First-principles data

tetragonal Al5Ni2Zr(100) [#139] (4.0 Å film) was studied in SG4, where its calculated VBM–CBM gap equals 0.0 eV. The (101) surface of RhPdBi4 [P4/mmm] (15.4 Å film) was studied in DFT-LDA (remark: doubtful: it includes the strain energy of another functional's geometry), where its surface energy per unit area equals 0.8 J m-2. Within PET-OMAD-S+D3(BJ) (machine-learned potential), a neutral missing indium atom (site 1 of 3) in monoclinic ordered In0.375Ga0.625As [#6] (32-atom cell, from the pure elements) is found to have a defect formation enthalpy ΔH_f of 2.8 eV. Within GGA-PBEsol, rhombohedral Ru5Mo2 [#166] is found to have a density of states N(E) averaged over approximately E_F ± 0.2 eV of 1.143 states/eV per atom. Within TASK, the (11-20) surface of InBiTe2 [R3m] (6.6 Å film) is found to have an electron affinity of 3.6 eV. ScRhSi3 [Cmmm] was studied in r²SCAN, where its formation energy per atom equals -0.7 eV atom⁻¹. Within r²SCAN, a substitutional tin impurity at the gallium site (site 4 of 4) in triclinic ordered Ga0.7Al0.3 [#2] (1 in 28) (remark: doubtful: it includes the strain energy of another functional's geometry) is found to have a ΔE_sub of 0.5 eV. Within GGA-PBEsol, a neutral missing gallium atom (next to 2 Ga) in triclinic Ga3PdSr3 [#2] (28-atom cell, from the pure elements) is found to have a defect formation enthalpy ΔH_f of 1.1 eV. Within GGA-PBEsol, the (100) surface of Sn2GeSiO8 [Imm2] (9.7 Å film) is found to have an electron affinity of 6.0 eV. A 2D form of monoclinic Ge2SnF8 [#12] (3 layers) was studied in rVV10, where its electron affinity equals 4.2 eV. A neutral missing strontium atom (site 2 of 2) in monoclinic AgAu3Sr2 [#8] (24-atom cell, from the pure elements) was studied in r²SCAN, where its defect formation enthalpy ΔH_f equals 3.0 eV. Ca3V2O8 [R-3m] was studied in SevenNet-l3i5 (machine-learned potential), where its V/N equals 13 Å³/atom. monoclinic Bi3La6SbTe2 [#12] was studied in HSE, where its density of states N(E) averaged over approximately E_F ± 0.4 eV equals 0.311 states/eV per atom. As substituting for Se (2-fold site) in Ag2TeSe4 [Pbam] (1 in 16) was studied in mBEEF (remark: doubtful: it includes the strain energy of another functional's geometry), where its ΔE_sub equals -0.4 eV. A neutral selenium-on-sulfur antisite in orthorhombic ordered CdS0.25Se0.75 [#38] (32-atom cell) was studied in GGA-PBEsol, where its calculated largest gap near E_F equals 0.549 eV and its calculated HOMO-LUMO energy gap ΔE_HL equals 0.549 eV. Within HSE, a substitutional cobalt impurity at the copper site in tetragonal ordered CuGa0.5Al1.5 [#115] (1 in 8) is found to have a density of states N(E) averaged over approximately E_F ± 0.4 eV of 0.277 states/eV per atom. Within HSE, orthorhombic ordered Cd0.4Hg0.6Te(100) [#44] (4.6 Å film) is found to have a surface energy per unit area of 0.1 J m-2. Within r²SCAN, monoclinic Cd4Pt2Y3 [#12] is found to have a density of 8.868 g cm⁻³, an average nearest-neighbor distance ⟨d_NN⟩ of 2.851 Å, an a of 13.57 Å, a lattice parameter b of 4.013 Å, a c-axis lattice parameter of 9.297 Å and an interaxial angle β in the conventional cell of 125.1 °. Within r²SCAN, RuCoGa2 [Fm-3m] is found to have a formation energy per atom of -0.3 eV atom⁻¹. monoclinic NbTi2Ge [#11] was studied in r2SCAN+D3(BJ)-ATM, where its V/N equals 16 Å³/atom. cubic Al2Rh6B(111) [#225] (18.0 Å film) was studied in r²SCAN, where its density of states N(E) averaged over approximately E_F ± 0.2 eV equals 0.668 states/eV per atom. Within r²SCAN, a substitutional arsenic impurity at the silicon site in tetragonal Ni2La2GeSi [#99] (1 in 4) is found to have an a of 4.249 Å, a c-axis lattice parameter of 6.863 Å, an average nearest-neighbor distance at the 4-coordinate dopant site of 2.592 Å and a ΔV/V (per-atom volumes) of 0.507 %. Within OFR2, a neutral Mo vacancy in Ti2MoSi2 [P4/mbm] (40-atom cell, from the pure elements) (remark: doubtful: it includes the strain energy of another functional's geometry) is found to have a defect formation enthalpy ΔH_f of 2.8 eV. Within GGA-PBEsol, a neutral missing manganese atom (site 1 of 2) in orthorhombic trimanganese silicide [#59] (32-atom cell, Mn-rich) (remark: doubtful) is found to have a defect formation enthalpy ΔH_f of 2.1 eV.